When a supported Mo_3 cluster on bare RuO$_2$(110) (without surface reaction) is calculated with r²SCAN+rVV10 (remark: this method missed its lab check; rests on an intact structure that is metastable against reacting with the surface; the slab's magnetism may be an artefact), the energy of the heaped or upright form less the flat-lying form is 1.90 eV.
We ran ωB97X-D3(BJ) on an intermediate of the gas-phase ligand exchange NiCp2 + AlH3 → NiHCp + AlH2Cp (triplet, with both the old and the new bonds) and found that its distance between the Ni and C atoms whose bond is broken in the reaction is 2.21 angstrom, its Mayer bond order of the Ni–C bond broken in the reaction is 0.80, its distance between the Al and H atoms whose bond is broken in the reaction is 1.68 angstrom, its Mayer bond order of the Al–H bond broken in the reaction is 0.54, its nickel–hydrogen distance for the bond that the reaction forms is 1.65 angstrom and its Ni-H MBO (bond formed on reaction) is 0.46.
When an additional O atom in a-Al$_{60}$Ti$_{40}$ (in one cell, at the most stable site, with nearby atoms Ti 1.95, Ti 1.99, Ti 2.08, Ti 2.14, Ti 2.20 Å away) is calculated with DFT (r2SCAN) (remark: a learned potential made the glass), the O vibrational frequency (frozen host, lowest of three modes) is 325 cm^-1, the middle of the three O normal-mode frequencies in a rigid host is 382 cm^-1 and the wavenumber of the highest of three localised oxygen modes in a rigid host is 574 cm^-1.
We ran DFT (r2SCAN) on an O atom (bonded to 1 In, 1 Ga and 1 Zn; 2.62 Å from the defect) at an O vacancy holding one H (charge -1; as H on metal; the missing O was bonded to 1 In, 2 Ga and 1 Zn; nearest metals Ga at 1.3 Å, In at 1.7 Å, Zn at 2.7 Å, Ga at 3.1 Å and Zn at 3.3 Å) in amorphous phase of In-Ga-Zn-O with 2:1:3 cation stoichiometry (remark: not checked against measurements; a learned potential made the glass; metals trap two of the electrons, and in HSE06 such forms are almost never as stable as charge +1; without the cell's charged background, about 0.2 eV higher per unit of positive charge; with the core hole its sign may differ) and found that its O 1s BE shift (initial state only) vs. mean O BE of the defect-free film is -0.36 eV and its initial-state O 1s core-level binding energy shift relative to the same atom in the defect-free structure is -0.11 eV.